AlCTa2 (space group P63/mmc), vacancy-mediated migration of osmium, on Al's site, paired with a vacancy of Al by RPBE on r2SCAN geometries (remark: the same calculation in r2SCAN missed its lab check; diffusion in real samples may be far faster) => E_a for diffusion, equilibrium c_v, vs. bulk Al 3.76 eV
TaN (tantalum(III) nitride) (space group P-62m), substitutional magnesium on the tantalum site, the lowest of the inequivalent sites by r2SCAN (remark: not checked against measurements; may not be converged with the cell's size) => heat of solution of magnesium (references: bulk Mg and bulk Ta) 0.47 eV
F-doped silicon oxide (SiOF) with 7 at.% F (amorphous Si36F8O68 model), reaction Si-O + H2S → Si-SH + H-O of one molecule with one Si-O bond, at one 1.62 Å bond picked for a low transition state, with the attacked Si bonded to 1 F and 3 O, and the leaving O to 2 Si at an angle of 122° to the bond by PBE0-D3(BJ) on r2SCAN+rVV10 geometries (remark: the glass is a bond-switching model) => calculated gamma-point energy gap of the simulation cell before exposure to the molecule 8.41 eV, calculated Γ-point electronic gap of the cell in the initial state (molecule in place, not yet reacted) 6.07 eV, calculated Γ-point band gap of the cell at the transition state 7.06 eV, calculated supercell band gap at Γ in the product state 6.58 eV
conversion of Ni(CH3C(O)CHC(CH2)O) to Ni plus CH3C(O)CHC(CH2)O (all adsorbed) on a NiAl(100) slab terminated by Al atoms by rev-vdW-DF2 (remark: this method missed its lab check) => activation energy from the adsorbed reactant 0.95 eV
neutral hydrolysis in water of the Si–C linkage in Si(OH)3–CF3 (cluster model of a low-k film as made or after plasma exposure), 3 further explicit waters, in pure water, associative path by LC-ωPBE-D3(BJ)/SMD//B3LYP-D4 (remark: this method missed its lab check) => activation free energy at 25 °C (largest rise from the reactants or any earlier minimum) 105.1 kJ/mol, log10 of the reaction rate per bond in 1/s from the Eyring equation for pure water at 25 °C -5.6
2H-MoTe2:Br (P63/mmc, [Br] = 4.1×10²⁰ cm⁻³, 1.56% of Te sites), bulk layered crystal, periodic array of neutral dopants, at the undoped r2SCAN+rVV10 lattice, site symmetry 3m, no spin-orbit coupling by LAK on r2SCAN+rVV10 geometries (remark: not checked against measurements; another form is close in energy, and other methods may prefer it) => Fermi-surface band velocity as a fraction of the undoped band's, corrected for folding by the dopant superlattice 0.94, unfolded spectral weight at the Fermi wave vector k_F 86 %, Br contribution to the band at the Fermi level 1.2 %, pre-doping band weight on the replaced atom at E_F 0.4 %
the gas-phase dissociation ScCp2H⁺ (rearranged) → ScCpH⁺ + Cp by ωB97M-V//ωB97X-D3(BJ) (remark: not checked against measurements) => energy of dissociation at 0 K 3.26 eV
zircon (ZrSiO4), substitutional rhenium on the silicon site by r2SCAN => distance between Re and its nearest neighbor O in the +3 charge state 1.72 Å, displacement of Re from the lattice site in charge state +3 0.01 Å, distance between Re and its nearest neighbor O in the +2 charge state 1.76 Å, displacement of Re from the lattice site in charge state +2 0.00 Å, distance between Re and its nearest neighbor O in the +1 charge state 1.81 Å, displacement of Re from the lattice site in charge state +1 0.01 Å
α-cristobalite SiO2(101) with 4.9 single silanols per nm², reaction O-AsCl2* + H2O → O-AsCl(OH)* + HCl (co-reactant's ligand exchange; following O-H* + AsCl3 → O-AsCl2* + HCl; the grafted As is bonded to one O of the surface), 1.63 nm² cell by transition-state theory on HSE06-D3(BJ)//r2SCAN+rVV10 (remark: r2SCAN+rVV10 missed its lab check on barriers; a higher saddle may lie on the way; the products lie above the transition state) => log10 k for the surface reaction of the adsorbed reactant (k in s⁻¹, 300 °C) 3.8, log10 k for the surface reaction of the adsorbed reactant (k in s⁻¹, 400 °C) 5.1
HfZrO4 (hafnium zirconate) (space group Pc), substitutional carbon on the oxygen site adjacent to substitutional lanthanum on the zirconium site, polar orthorhombic phase, Hf and Zr in alternate (001) planes, charge 0, spin 1/2, on the O site with 1 Hf and 2 Zr at a mean 2.11 Å, about C1 symmetry, nucleus: Zr with 7 O at 2.00 to 2.45 Å and 1 C at 2.18 Å, 2.18 Å from the atom with the most spin by HSE06 => N_f↑ − N_f↓ in the atom's PAW sphere 0.001 electrons
monoclinic zirconium oxide, substitutional manganese on the zirconium site, charge +2, spin 1/2, about C1 symmetry, nucleus: O with 1 Mn at 1.84 Å and 2 Zr at 2.11 to 2.19 Å, 1.84 Å from the atom with the most spin by r2SCAN on HSE06 geometries (remark: the ground state is unsure; may be spin-contaminated) => ¹⁷O quadrupole coupling constant -4.19 MHz, integrated spin magnetization in the atom's Voronoi volume 0.045 electrons
a-In–Ga–Zn–O with cation ratio In:Ga:Zn = 1:1:2, Zn atom (bonded to 4 O; 2.80 Å from the defect) at interstitial H (charge +1; as a hydroxyl; nearest metals Zn at 2.4 Å, Zn at 2.4 Å, Zn at 2.5 Å, In at 2.7 Å and Zn at 2.8 Å) by LAK on r2SCAN geometries (remark: such values missed their lab check; a learned potential made the glass; includes a lasting rearrangement of the glass; the sign means little, as η is near 1) => ⁶⁷Zn quadrupolar coupling constant C_Q -15.9 MHz
isolated Ag adatom on the bare InP(110) surface by transition-state theory on PBEsol with r2SCAN+rVV10's prefactor (remark: the same calculation in r2SCAN+rVV10 missed its lab check on barriers) => hopping rate per path in the easiest direction at 25 °C 1.6e+08 s⁻¹, hopping rate per path in the easiest direction at 100 °C 9.9e+08 s⁻¹, hopping rate per path in the easiest direction at 250 °C 7.8e+09 s⁻¹, hopping rate per path in the easiest direction at 400 °C 2.5e+10 s⁻¹
a-In-Zn-O (cation ratio In:Zn = 2:1), O atom (bonded to 3 In; to 3 In and 1 Zn without the defect; 2.77 Å from the defect) at an O vacancy holding one H (charge +1; as H on metal; the missing O was bonded to 3 In; nearest metals In at 2.0 Å, In at 2.3 Å, In at 2.4 Å, In at 3.1 Å and In at 3.2 Å) by HSE06 on r2SCAN geometries (remark: such values missed their lab check; a learned potential made the glass; the structure isn't a minimum in HSE06) => oxygen-17 quadrupolar coupling C_Q 4.83 MHz
one Pb atom on free-standing monolayer 1T-TiS2 with two S vacancies, one in each face and as close as they can be by rev-vdW-DF2 on r2SCAN+rVV10 geometries (remark: the same calculation in r2SCAN+rVV10 missed its lab check; the empty opening is metastable) => E_bind at the most favourable binding site, free-atom reference, positive when bound 3.04 eV, energy at the top of the pass-through barrier, relative to the atom far from the sheet -1.64 eV, relative energy of the deepest site (zero: adatom on pristine sheet) 0.36 eV, energy change from an adatom on the pristine sheet to the transition state for crossing the sheet 1.76 eV
conversion of Hf(N(CH3)2)2(NH3)* to Hf(N(CH3)2)2* + NH3* on the Hf/N-terminated (100) facet of HfN by harmonic transition-state theory on RPBE//rev-vdW-DF2 (remark: only an estimate, as no saddle converged) => log10 of the rate constant of the forward reaction in s⁻¹ at 200 °C 3.9, log10 of the rate constant of the forward reaction in s⁻¹ at 300 °C 5.5, log10 of the rate constant of the forward reaction in s⁻¹ at 400 °C 6.6, log10 of the reverse rate constant in s⁻¹ at 300 °C, per site at unit coverages 5.3
CoH(PF3)4* dissociation to CoH(PF3)3* and PF3* on Co–Si-terminated CoSi(100) with an adlayer of 20.5 Co atoms nm⁻², 1.56 nm² cell by optB88-vdW//rev-vdW-DF2 (remark: the same calculation in rev-vdW-DF2 missed its lab check on clean surfaces' barriers; it may split as it lands; the path may rise further; only an estimate, as no saddle converged; further bonds break past the saddle) => activation energy from the adsorbed reactant 0.38 eV
P diffusion along the (11-22)[1-100] symmetric tilt grain boundary in hcp Ru by RPBE (remark: the same calculation in r2SCAN missed its lab check) => ΔE for moving the solute from its most stable bulk Ru site to the segregation site (negative = downhill) -0.61 eV
a-In–Ga–Zn–O with cation ratio In:Ga:Zn = 1:2:1, O atom (bonded to 1 In, 1 Ga and 2 Zn; to 1 Ga and 2 Zn without the defect; 3.08 Å from the defect) at an O vacancy (charge 0; the missing O was bonded to 1 In, 1 Ga and 1 Zn; nearest metals In at 1.3 Å, Ga at 1.7 Å, Zn at 3.2 Å, In at 3.4 Å and Zn at 3.5 Å) by r2SCAN (remark: not checked against measurements; a learned potential made the glass; includes a lasting rearrangement of the glass; with the core hole its sign may differ) => initial-state oxygen 1s core-electron binding energy minus its mean value in the film without defects -0.10 eV, initial-state O 1s core-level shift (CLS) from the same atom's binding energy in the pristine structure 0.27 eV
P on Si's site with added H near the interface of HfO2 on Si(001), 0.4 Å into the Si from interface 1, the upper (001) face of Si against HfO2 by HSE06 (remark: one site in one model; includes a wider rearrangement of the stack; not checked against measurements) => energy released on capture of an interstitial H atom from 7.9 Å inside the Si with the Fermi level midway between the VBM and CBM of Si 0.92 eV, energy released on capture of an interstitial H atom from 7.9 Å inside the Si (E_C − E_F = 0 in Si) 1.98 eV
aqueous-phase reaction between SiF3(NHBH2) and H2O forming BH2(NH2) and SiF3(OH), undissociated molecules at 1 mol/L in pure water, no explicit solvent by DLPNO-CCSD(T)/CBS//B3LYP-D4 plus ωB97M-V/SMD solvation (remark: checked against only a few measurements) => free energy of reaction ΔG_r (T = 25 °C) -54.7 kJ/mol
H interstitial in amorphous In-W-O (In:W = 5:1), 165-atom sample no. 6 by HSE06 (relaxed in HSE06) (remark: a learned potential made the glass; not checked against measurements; the RPA puts such levels lower in energy) => (+1/-1) transition level below the conduction band minimum (most stable site for each charge state, hydride only for charge -1) -0.69 eV, (+1/-1) charge transition level below the conduction band minimum, between the most stable site of each charge state -0.32 eV
CCH2CCHCHCC adsorbed on Ir(100) by RPBE//rev-vdW-DF2 (remark: the same calculation in rev-vdW-DF2 missed its lab check) => E_form using CH4 gas and H2 gas as references 8.47 eV
AlSc (space group Pm-3m), interstitial sulfur diffusion, under 1 bar of S2, as if the solution stayed dilute and no compound formed by PBEsol + harmonic transition-state theory on rescaled r2SCAN geometries and vibrations (remark: not checked against measurements; the whole cell distorts at a saddle, so it may depend much on the cell's size; beyond the dilute limit, so only a formal value) => base-10 logarithm of the permeability in atoms per meter per second at 100 °C 20.4, base-10 logarithm of the permeability in atoms per meter per second at 400 °C 19.2, base-10 logarithm of the permeability in atoms per meter per second at 800 °C 18.7